First-principles data

- hydroxylated α-Al2O3(0001) surface with 15.3 bridging OH groups per nm², Si atom (in a molecule with no bond to the surface; bonded to O and 3 C) of intact adsorbed SiMe3(OMe), θ = 0.73 nm⁻²: r²SCAN+rVV10 bond length Si-O 1.67 Å, shortest bond length Si-C 1.86 Å, longest bond length Si-C 1.87 Å, height above the adsorbate-free surface's top heavy atom 3.6 Å